Computed values

O vacancy near the SiO₂/Si₀.₇₅Ge₀.₂₅(110) interface, Si₀.₇₅Ge₀.₂₅ coherently strained to Si, d = 3.5 Å from interface 1 into a-SiO₂, local coordination 2 × Si by hybrid DFT (HSE06) (remark: one site in one model; shallow levels aren't counted) -> stable charge state for E_F from E_V to E_C in Si₀.₇₅Ge₀.₂₅ 0.00 e